First-principles data

Zr2Ir2Zn in Immm / DFT (r2SCAN) / total magnetic moment per atom: 0.00 Bohr magnetons per atom
NbSi31 in I-43m / DFT (r2SCAN) (remark: the magnetic order is undecided) / total magnetic moment per atom: 0.03 Bohr magnetons per atom
Sc2Au in Pnma / DFT (r2SCAN) / total magnetic moment per atom: 0.00 Bohr magnetons per atom
Heusler Cu2HfAl in Fm-3m / r2SCAN+rVV10 / total magnetic moment per atom: 0.00 Bohr magnetons per atom
hexagonal TaB2 / DFT-LDA / total magnetic moment per atom: 0.00 Bohr magnetons per atom
zincblende InP in F-43m / HSE06+D3 / total magnetic moment per atom: 0.00 Bohr magnetons per atom
OsB2 in P63/mmc / r2SCAN+rVV10 / total magnetic moment per atom: 0.00 Bohr magnetons per atom
Ti3PbB in Pm-3m / r2SCAN+rVV10 / total magnetic moment per atom: 0.00 Bohr magnetons per atom
BaRhIn2 in Cmcm / r2SCAN+rVV10 / total magnetic moment per atom: 0.00 Bohr magnetons per atom
Si31Bi in I-43m / DFT (r2SCAN) / total magnetic moment per atom: 0.00 Bohr magnetons per atom
LiNi2Si in Fm-3m / DFT (r2SCAN) / total magnetic moment per atom: 0.00 Bohr magnetons per atom
Mg26CoO27 in Fm-3m / DFT (r2SCAN) (remark: the magnetic order is undecided) / total magnetic moment per atom: 0.06 Bohr magnetons per atom
YGeI in P-3m1 / r2SCAN+rVV10 / total magnetic moment per atom: 0.00 Bohr magnetons per atom
Na7Lu8PtS16 in P1 / hybrid DFT (HSE06) / total magnetic moment per atom: 0.00 Bohr magnetons per atom
Lu2Ir2Ga in Immm / DFT (r2SCAN) / total magnetic moment per atom: 0.00 Bohr magnetons per atom
YTa3O9 in P21/m / DFT (r2SCAN) / total magnetic moment per atom: 0.00 Bohr magnetons per atom